DFT results

crystal; symmetry; system; method; remark; result; expt.
Hg2ZnO3; Cc; -; DFT (PBEsol); doubtful; harmonic average of the effective mass of holes over crystal directions 1.526 m_0; -
AlMn2Ge; I4mm; -1% [110] uniaxial strain; r2SCAN meta-GGA; -; volume per atom 13 Å³ per atom; -
PbSi3Ge4; R3m; -; r2SCAN meta-GGA; without LO-TO splitting; maximum zone-center phonon frequency (no LO-TO splitting) 393 cm-1; -
CdLa2VO6; R-3; -; HSE06 hybrid DFT; -; calculated Eg 2.8 eV; -
Hg3MgS2Te2; R3m; (0001)-plane biaxial strain: +2%; PBEsol+D3(BJ); -; volume per atom 29 Å³ per atom; -
Cu2In; Fd-3m; -; MS-PBEl; -; E_f 0.0 eV/atom; Cu2In (η, P63/mmc): formation enthalpy -24 kJ/mol
TiBaO3; Amm2; sheared by +3% between the [010] and [001] axes; rigid-ion Morse (force field); doubtful; "ΔE vs. the undeformed cell 1.748 meV/atom; shear stress 1.460 GPa"; -
In2BaTe4; Cccm; -; PET-OMAD-S (machine-learned potential); -; volume per atom 37 Å³ per atom; -
Al5PtCo4; P4/mmm; -; MACE-MPA-0 (machine-learned potential); -; E_f -0.7 eV/atom; -
LiLa2CuO2S2; P-4m2; +1.6% biaxial strain in the (100) plane; r2SCAN meta-GGA; -; "softest optical mode frequency at q = 0 (negative if unstable) 60.17 cm-1; relative permittivity εr (electronic contribution, averaged over directions) 5.723; long-wavelength index of refraction (isotropic average) 2.392"; -
Zn3Cd2MgTe6; P3m1; -; DFT-LDA; -; volume per atom 30 Å³ per atom; -
AlPtNiMn; F-43m; -; r2SCAN+rVV10; -; "DOS within ~0.2 eV of EF 0.595 states/eV per atom; ⟨vF⟩ 5.119 10⁵ m/s; spin polarization around the Fermi energy -45.61 %; max. atomic spin moment ms 3.926 μ_B"; -
ScYCSe; P6_3mc; -; mBEEF; -; volume per atom 18 Å³ per atom; -
LaAg3Al; Cm; -; DFT (PBEsol); -; E_f -0.2 eV/atom; -
L10 AlTi; -; -2% [001] uniaxial strain; BEEF-vdW; -; softest optical mode frequency at q = 0 (negative if unstable) 274.5 cm-1; -
In2O3; C2/m; -; PBEsol+SOC; -; calculated Eg^dir 0.674 eV; In2O3 (cubic, Ia-3): band gap 2.8 eV (direct)